DFT results

Fe3TiSb2(PO4)6 (P1) was studied in r²SCAN+U, where its distance to the next valence band of its spin equals 2.10 eV and its distance to the valence top of the other spin equals 1.74 eV. Ca2Fe2O5 (Pnma, no. 62) was studied in r²SCAN+U, where its distance to the next valence band of its spin equals 0.00 eV.